Computed values

At the HSE06 ΔSCF on r2SCAN+rVV10 geometries level, an O atom (in C3H6O; bonded to C, and to Ti of the surface; accepting an H bond from O) of reacted acetone (turned into C3H7O2 (with OH from the slab, on Ti)) on hydroxylated anatase TiO2(001), with 4.7 terminal OH per nm² (coverage 0.78 per nm²) (remark: the real surface's full reconstruction is left out; other products may be lower) shows a core-level O 1s binding energy (from the vacuum level of the adsorbate-free surface, calibrated to one measured line) of 536.79 eV and a core-level O 1s binding-energy shift (relative to the substrate's own line) of 1.04 eV.
According to r2SCAN ΔSCF on r2SCAN+rVV10 geometries, an O atom (bonded to C, and to Hf of the surface; one of 2 alike) of intact adsorbed Cr(CO)6 on hydroxylated monoclinic HfO2(-111), with 2.3 terminal OH and 2.3 bridging OH per nm² (coverage 0.76 per nm²) (remark: its lab check passed, but had no case like this; a bond of the surface opens) has a core-level O 1s binding energy (from the vacuum level of the adsorbate-free surface, calibrated to one measured line) of 538.20 eV, a core-level O 1s binding-energy shift (relative to the substrate's own line) of 2.99 eV, an initial-state part of the O 1s shift (relative to the substrate's own line) of 2.48 eV and a final-state (screening) part of the O 1s shift (relative to the substrate's own line) of 0.51 eV.
At the PBEsol ΔSCF on r2SCAN+rVV10 geometries level, a surface O atom (bonded to Si, and to Ti of the adsorbate; 0.3 Å below the adsorbate-free surface's top heavy atom) beside the adsorbed product of the step O-SiMe3* + Ti(OiPr)4 → O-Ti(OiPr)3* + SiMe3(OiPr) (earlier: SiMe3(NMe2) binds at O-H and loses NMe2 as HNMe2) on SiO2(101) (α-cristobalite, single SiOH: 4.9 nm⁻²) (coverage 0.61 per nm²) (remark: its lab check passed, but had no case like this; the product may have lower forms) shows a core-level O 1s binding energy (from the vacuum level of the adsorbate-free surface, calibrated to one measured line) of 536.90 eV and a core-level O 1s binding-energy shift (relative to the substrate's own line) of -1.04 eV.
At the PBEsol ΔSCF on r2SCAN+rVV10 geometries level, a surface O atom (bonded to H and Zn, and to Si of the adsorbate; 0.6 Å above the adsorbate-free surface's top heavy atom) beside intact adsorbed trisilylamine on hydroxylated wurtzite ZnO(0001) (5.6 bridging OH/nm²) (coverage 0.92 per nm²) (remark: its lab check passed, but had no case like this; the slab has an unscreened polarization field; the slab's own field lowers the top's lines by roughly 0.2 eV against the substrate's; at best metastable, as a reacted form is lower; a bond of the surface opens) shows a core-level O 1s binding energy (from the vacuum level of the adsorbate-free surface, calibrated to one measured line) of 535.48 eV and a core-level O 1s binding-energy shift (relative to the substrate's own line) of 1.95 eV.
According to HSE06 ΔSCF on r2SCAN+rVV10 geometries, a surface O atom (bonded to 3 Al, and to Ti of the adsorbate; level with the adsorbate-free surface's top heavy atom; O-Al 1.80 to 2.00 Å, O-adsorbate Ti 2.17 Å) beside intact adsorbed TiI4 on bare α-Al2O3(0001) (coverage 0.73 per nm²) (remark: its lab check passed, but had no case like this; partly dissociated, with a bond stretched by over 18%; at best metastable, as a reacted form is lower) has a core-level O 1s binding energy (from the vacuum level of the adsorbate-free surface, calibrated to one measured line) of 535.95 eV and a core-level O 1s binding-energy shift (relative to the substrate's own line) of 0.72 eV.
At the HSE06 ΔSCF on r2SCAN+rVV10 geometries level, a surface O atom (bonded to H and 2 La, and to Zr of the adsorbate; donating an H bond to O; 0.1 Å above the adsorbate-free surface's top heavy atom) beside the adsorbed product of the step O-H* + Zr(NEtMe)4 → O-Zr(NEtMe)3* + HNEtMe on hydroxylated h-La2O3(0001) with 10.0 OH nm⁻² (coverage 0.83 per nm²) (remark: its lab check passed, but had no case like this; one of several forms of this termination; the surface is metastable, as it has a lower form; the product may have lower forms; a little less sure, as it converged slowly) shows a core-level O 1s binding energy (from the vacuum level of the adsorbate-free surface, calibrated to one measured line) of 534.63 eV.